Computed values

compound  space group  system  theory  remark  electron affinity χ [eV]
Ga2Al2NP3  P3m1, #156  (11-20) surface plane, film thickness 3.7 Å  HSE06  -  3.22
SrScCuTe3  Cmcm  (110) surface, 12.1 Å film  HSE06  -  3.47
CuAsSe2  -  (100)-oriented film, around 8 Å in thickness, indices relative to the ordered structure's axes, outermost As exchanged for P  r²SCAN  -  4.75
LiLuSTe  P3m1, #156  (11-20) surface plane, film thickness 12.2 Å  AM05  -  2.90
SrAuP  Cmc21, #36  (100) surface plane, film thickness 12.0 Å  HSE12s  -  3.52
calcium pyrotantalate  C2/m, #12  (110) surface plane, film thickness 16.3 Å  MS2  -  2.28
SrBe2PAs  I4mm, #107  (100) surface plane, film thickness 3.7 Å  TASK  doubtful: the cells may differ in a second way, such as a distortion that only some of them made, so their differences needn't come from the stated change  2.20
pyrite-type SiN2  -  (110) surface plane, film thickness 7.9 Å  LDA  -  5.19
Ga2AlP2Sb  Cm, #8  (010) surface plane, film thickness 6.0 Å  PBEsol+D3(BJ)  -  4.99
Y3ScC2Se2  P3m1, #156  (11-20) surface plane, film thickness 3.7 Å  PBEsol  -  2.37
Zn2WO4  C2/c, #15  (001) surface plane, film thickness 6.5 Å  HSE06  doubtful: the cells may differ in a second way, such as a distortion that only some of them made, so their differences needn't come from the stated change  2.90
Mn2SnF6  P-31m, #162  (11-20) surface plane, film thickness 11.1 Å  HSE03  -  2.14
In2GaAl2As5  Imm2, #44  (010) surface plane, film thickness 8.3 Å  r²SCAN  -  3.96
ScInAl2N4  C2/m, #12  (010) surface plane, film thickness 7.6 Å  r²SCAN  -  4.12
In8Te2Se3S3  -  freestanding sheet  HSE06  doubtful  4.02
ZrSe2I2  C2/m  sheet, 3 layers  LDA  -  4.70